Simulation summary

compound & space group & case & method & remark & calculated energy gap [eV] & experiment \\
\hline
K3GaAs2 & No. 72 & - & HSE06+D3 & - & 1.49 & - \\
GaAlS3 & P-3m1 & - & HSE06 & - & 2.81 & - \\
Zn2Ti3Nb2N4 & No. 166 & - & r2SCAN & - & 0.00 & - \\
Y2GaSbSe & R-3m & - & r2SCAN & - & 0.00 & - \\
Rb15Ag8Tb8CuCl48 & No. 42 & - & r2SCAN+rVV10 & 4f levels left out & 2.61 & - \\
Ta2Co5Rh & No. 123 & - & r2SCAN & - & 0.00 & - \\
RbScZr2O6 & P-31m & - & r2SCAN & - & 4.87 & - \\
spinel Y2CdS4 & Fd-3m & - & an optimally tuned hybrid with spin-orbit coupling & - & 2.72 & - \\
CrTe3O12 & P21 & - & HSE06 & - & 2.87 & - \\
CuAuGa & P-62m & - & r2SCAN & - & 0.00 & - \\
Pb8Tb18MgI18 & No. 164 & - & HSE06 & 4f levels left out & 0.00 & - \\
Ta2Nb2Ni2Pt3 & No. 65 & - & r2SCAN & - & 0.00 & - \\
NH4IO4 & I41/a & - & HSE06+D3 & - & 4.71 & - \\
CeGdO3F & No. 67 & - & HSE06 & - & 3.10 & - \\
Ta2WCo3Ga2As & No. 21 & - & HSE06 & - & 0.98 & - \\
MgGa2Si(BO3)4 & No. 148 & - & r2SCAN & - & 4.63 & - \\
CuAu-I ordered InGaAs2 & - & - & DD-r2SCANH with spin-orbit coupling & - & 0.60 & Ga0.5In0.5As (alloy): band gap 0.8 eV (polycrystal, 100 K, direct, n = 5e16 to 2.5e18 cm-3, photoconductivity) \\
ReCo3Ni2 & No. 189 & - & r2SCAN & - & 0.00 & - \\
InAlN2 & No. 33 & - & DD-RSH-CAM with spin-orbit coupling & - & 3.22 & Al0.5In0.5N (alloy, wurtzite, P63mc): optical gap 2.56 eV (film, sputtered on sapphire, degenerate n-type 10^20-10^21 cm-3, Burstein-Moss shifted) \\
SmRhIn & No. 189 & - & r2SCAN & 4f levels left out & 0.00 & - \\
CsAg7Bi8F32 & No. 139 & - & r2SCAN0 & - & 4.91 & - \\
Sm2HfN3 & No. 15 & - & r2SCAN & 4f levels left out & 0.00 & - \\
RbSmS2 & R-3m & start: r²SCAN & GW (G₀W₀@r2SCAN) & 4f levels left out & 4.01 & - \\
LiAl5Te4 & No. 82 & - & G0W0 with spin-orbit coupling & - & 2.12 & - \\
TeSe & No. 154 & - & HSE06+D3 & - & 0.83 & Se0.5Te0.5 (alloy, P3121): optical gap 0.75 eV (approximate, nominal composition, optical absorption) \\
Sr4U2O9 & No. 14 & - & r2SCAN+U & - & 2.25 & - \\
Cu6Al19Se32 & No. 8 & - & r2SCAN & - & 0.00 & - \\
KBaTeF & No. 129 & - & HSE06 & - & 2.94 & - \\
LiBaLaWO6 & No. 4 & - & HSE06 & - & 4.75 & - \\
pyrochlore lutetium stannate & - & - & r2SCAN & - & 3.47 & - \\
Th2CdZnAs2N2 & P2/m & - & HSE06 & - & 1.25 & - \\
Mg12Zn3TcTe16 & I-43m & - & r2SCAN & - & 1.71 & - \\